First-principles data

Calculations on the reaction [C2H2N3]* + HfCp(NMe2)3 → NMe2* + [C2H2N3]Hf(C5H5)(NMe2)2* (HfCp(NMe2)3 = (cyclopentadienyl)tris(dimethylamido)hafnium) at a full inhibitor layer of 1,2,4-triazole (bound by triazole + OH* → C2H2N3* + H2O; 4.2 per nm²) on amorphous HfO₂ surface bearing 6.7 OH groups per nm² (1.19 nm² cell) with rev-vdW-DF2//r2SCAN+rVV10 (remark: not checked against measurements; one patch of a glass that a learned potential made) yield a reaction energy to the adsorbed products, relative to the separated reactants of -0.33 eV.
With r2SCAN+rVV10, we obtain for the reaction O-[C10H23Si]* + HfCl4 → O-HfCl3* + [C10H23Si]Cl at a full inhibitor layer of (dimethylamino)dimethyl(octyl)silane (bound by SiMe2(nOct)(NMe2) + H* → SiC10H23* + C2H7N; 2.8 per nm²), less one molecule per cell, on amorphous SiO₂ surface bearing 4.1 OH groups per nm² (1.45 nm² cell) (remark: not checked against measurements; one patch of a glass that a learned potential made; the reference layer relaxed to a lower form; the slab has a lower form) a reaction energy to the adsorbed products, relative to the separated reactants of -0.17 eV.
With rev-vdW-DF2//r2SCAN+rVV10, we obtain for the reaction [C4H10O3P]* + Ru(tmm)(CO)3 → [C4H10O3P]Ru(tmm)(CO)2* + CO (Ru(tmm)(CO)3 = tricarbonyl(trimethylenemethane)ruthenium) at a full inhibitor layer of butylphosphonic acid (bound by BuPO3H2 → PC4H10O3* + H*; 2.8 per nm²) on (0001) surface of wurtzite CoO bearing 5.7 bridging OH groups per square nanometre, representing cobalt native oxide (1.40 nm² cell) (remark: not checked against measurements; this method nearly closes the oxide's gap) a reaction energy to the adsorbed products, relative to the separated reactants of 0.96 eV and a reaction energy including product desorption, relative to the separated reactants of 0.91 eV.
With rev-vdW-DF2//r2SCAN+rVV10, we obtain for the reaction [C4H9S]* + AlHMe2 → Me* + [C4H9S]AlHMe (AlHMe2 = hydridodimethylaluminium) at a full inhibitor layer of butanethiol (bound by BuSH → C4H9S* + ½ H2; 6.1 per nm²) on bare Cu(111) slab (1.48 nm² cell) (remark: not checked against measurements) a reaction energy including product desorption, relative to the separated reactants of 0.89 eV.